B2GP-PLYP-D3(BJ)//ωB97X-D3(BJ) predicts that the gas-phase dissociative ionization e⁻ + AlMe2(PH3) → AlMe(PH3)⁺ + CH3 + 2 e⁻ (remark: not checked against measurements) has an Eth (thermochemical, 0 K) of 8.66 eV.
PBE0-D3(BJ)//ωB97X-D3(BJ) predicts that the gas-phase dissociative electron attachment e⁻ + BaCl2 → BaCl + Cl⁻ (remark: not checked against measurements) has an Eth (thermochemical, 0 K) of 1.40 eV.
B2GP-PLYP-D3(BJ)//ωB97X-D3(BJ) gives dissociative ionization of gaseous Rh(NH₂)₂ to Rh(NH₂)⁺ + NH₂ + 2e⁻ by electron impact (remark: not checked against measurements) an Eth (thermochemical, 0 K) of 10.43 eV.
ωB97M-V//ωB97X-D3(BJ) gives the gas-phase dissociative electron attachment e⁻ + Ga(allyl)Me → GaMe + allyl⁻ (remark: not checked against measurements) an Eth (thermochemical, 0 K) of 0.24 eV.
PBE0-D3(BJ)//ωB97X-D3(BJ) predicts that the gas-phase dissociative electron attachment e⁻ + ZrCp(NMe2)3 → ZrCp(NMe2)2 + NMe2⁻ (remark: not checked against measurements) has an Eth (thermochemical, 0 K) of 3.01 eV.
PBE0-D3(BJ)//ωB97X-D3(BJ) predicts that the gas-phase dissociative ionization e⁻ + OMCTS → C7H21O4Si4 (SMILES C[Si]1O[Si](C)(C)O[Si](C)(C)O[Si](C)(C)O1) + CH3⁺ + 2 e⁻ (parent molecule: octamethylcyclotetrasiloxane) (remark: not checked against measurements) has an Eth (thermochemical, 0 K) of 13.95 eV.
r2SCAN-D4//ωB97X-D3(BJ) gives the gas-phase dissociative ionization e⁻ + HfCpF3 → HfF3⁺ + Cp + 2 e⁻ (remark: not checked against measurements) an Eth (thermochemical, 0 K) of 12.24 eV.
ωB97M-V//ωB97X-D3(BJ) gives the gas-phase dissociative ionization e⁻ + TiFCl3 → TiFCl2 + Cl⁺ + 2 e⁻ (remark: not checked against measurements) an Eth (thermochemical, 0 K) of 16.66 eV.
PBE0-D3(BJ)//ωB97X-D3(BJ) predicts that the gas-phase electron-impact dissociative ionization WOI + e⁻ → I⁺ + WO + 2e⁻ (remark: not checked against measurements; includes a large, rough spin-orbit shift; a ground state's spin is unsure) has an Eth (thermochemical, 0 K) of 13.72 eV.
B2GP-PLYP-D3(BJ)//ωB97X-D3(BJ) predicts that Cl⁻ production by DEA to gas-phase GaCl₃(OH₂) with GaCl₂(OH₂) as the neutral fragment (remark: not checked against measurements) has an Eth (thermochemical, 0 K) of 0.81 eV.
B2GP-PLYP-D3(BJ)//ωB97X-D3(BJ) gives the gas-phase dissociative ionization e⁻ + CF3CH2OCF2CHF2 → CHF2CF2OCH2⁺ + CF3 + 2 e⁻ (parent molecule: 1,1,2,2-tetrafluoroethyl 2,2,2-trifluoroethyl ether) (remark: this method's mean absolute error is over its lab check's limit) an Eth (thermochemical, 0 K) of 11.79 eV.
r2SCAN-D4//ωB97X-D3(BJ) gives the gas-phase electron-impact dissociative ionization AlFI₂ + e⁻ → I⁺ + AlFI + 2e⁻ (remark: not checked against measurements) an Eth (thermochemical, 0 K) of 13.71 eV.
B2GP-PLYP-D3(BJ)//ωB97X-D3(BJ) predicts that the gas-phase dissociative electron attachment e⁻ + IrO2H → IrO2 + H⁻ (remark: not checked against measurements) has an Eth (thermochemical, 0 K) of 2.97 eV.
B2GP-PLYP-D3(BJ)//ωB97X-D3(BJ) gives the gas-phase dissociative electron attachment e⁻ + RuMeCl → RuMe⁻ + Cl (remark: not checked against measurements; a ground state's spin is unsure) an Eth (thermochemical, 0 K) of 3.03 eV.
PBE0-D3(BJ)//ωB97X-D3(BJ) gives the gas-phase ion-pair formation e⁻ + pyridazine → C4H3N2⁺ (SMILES [c]1ccnnc1) + H⁻ + e⁻ (remark: not checked against measurements) an Eth (thermochemical, 0 K) of 12.34 eV.
B2GP-PLYP-D3(BJ)//ωB97X-D3(BJ) gives the gas-phase dissociative electron attachment e⁻ + CH3CF=CH2 → CH3CFCH⁻ (as loosely held pieces) + H (parent molecule: 2-fluoropropene) (remark: not checked against measurements) an Eth (thermochemical, 0 K) of 2.73 eV.
CCSD(T)//ωB97X-D3(BJ) predicts that the gas-phase dissociative ionization e⁻ + WO2I2 → WOI2 + O⁺ + 2 e⁻ (remark: not checked against measurements; a large triples correction) has an Eth (thermochemical, 0 K) of 20.53 eV.
ωB97M-V//ωB97X-D3(BJ) gives the gas-phase dissociative electron attachment e⁻ + GeMe3F → GeMe2F + CH3⁻ (remark: not checked against measurements) an Eth (thermochemical, 0 K) of 3.41 eV.
CCSD(T)//ωB97X-D3(BJ) predicts that the gas-phase dissociative ionization e⁻ + Hmmp → (CH3)2COH⁺ + CH2OMe + 2 e⁻ (parent molecule: 1-methoxy-2-methyl-2-propanol) has an Eth (thermochemical, 0 K) of 9.79 eV.
B2GP-PLYP-D3(BJ)//ωB97X-D3(BJ) gives the gas-phase dissociative electron attachment e⁻ + MoH2Cl3 → MoH2Cl2 + Cl⁻ (remark: not checked against measurements) an Eth (thermochemical, 0 K) of -0.15 eV.
B2GP-PLYP-D3(BJ)//ωB97X-D3(BJ) predicts that the gas-phase dissociative electron attachment e⁻ + Zr(OMe)4(CO) → Zr(OMe)3(CO) + OCH3⁻ (remark: not checked against measurements) has an Eth (thermochemical, 0 K) of 2.97 eV.
ωB97M-V//ωB97X-D3(BJ) gives the gas-phase dissociative ionization e⁻ + GaMe(OEt) → GaMe + OEt⁺ (rearranged) + 2 e⁻ (remark: not checked against measurements) an Eth (thermochemical, 0 K) of 8.44 eV.
ωB97M-V//ωB97X-D3(BJ) predicts that the gas-phase dissociative electron attachment e⁻ + ZnMe2(NCMe) → ZnMe(NCMe) + CH3⁻ (NCMe: acetonitrile) (remark: not checked against measurements) has an Eth (thermochemical, 0 K) of 3.12 eV.
B2GP-PLYP-D3(BJ)//ωB97X-D3(BJ) predicts that the electron-induced dipolar dissociation of gaseous Se(SiH₃)Cl into Cl⁻ and Se(SiH₃)⁺ (remark: not checked against measurements) has an Eth (thermochemical, 0 K) of 8.00 eV.